Computed values

Compound; Case; Method; Remark; Result
α-cristobalite SiO2(101) with 4.9 single silanols per nm²; band of the antisymmetric C-H stretch of CH3 bonded to C (2 modes per cell) at the reacting site after the step O-H* + Si(nPr)(OMe)3 → O-Si(nPr)(OMe)2* + MeOH, 1.6 nm² cell; r2SCAN+rVV10; "not checked against measurements; the product may have lower forms"; IR intensity per cell with the field normal to the surface 23 km/mol
reaction Ru(PF3)5(g) + 5/2 O2(g) → Ru(s) + 5 POF3(g); -; optB88-vdW//rev-vdW-DF2; this method missed its lab check, putting depositions too far uphill; "reaction energy (electronic) -11.50 eV; Gibbs free energy of reaction at 200 °C and 1 bar partial pressure of each gas -12.39 eV; Gibbs free energy of reaction at 300 °C and 1 bar partial pressure of each gas -12.57 eV; Gibbs free energy of reaction at 400 °C and 1 bar partial pressure of each gas -12.73 eV"
clean surface of InGaZnO4 in the amorphous phase; "F atom (in C5HF6O2; bonded to C; one of 6 alike) of reacted hexafluoroacetylacetone (enol) (split into C5HF6O2 (on In and Zn) and H (on O)), areal coverage of 0.86 per square nanometer"; HSE06 ΔSCF on r2SCAN+rVV10 geometries; "its lab check passed, but had no case like this; one small patch, and a learned potential made the glass; other products may be lower"; EB(F 1s) (adsorbate-free surface E_vac = 0, calibrated to one experimental line) 693.89 eV
gaseous PCl2(OSiMe3); name: dichloro(trimethylsiloxy)phosphine; ωB97M-V without VV10//ωB97X-D3(BJ); not checked against measurements; isotropic static electronic polarizability 17.4 Å3